Computed values

1. amorphous InGaZnO₄ with a low mass density of 5.24 g cm⁻³, Zn atom (bonded to 4 O at 1.86 to 2.38 Å), defect-free, quenched sample 3: r2SCAN meta-GGA (remark: such values missed their lab check; a learned potential made the glass) C_Q(⁶⁷Zn) 42.4 MHz, asymmetry parameter of the nuclear quadrupole interaction 0.46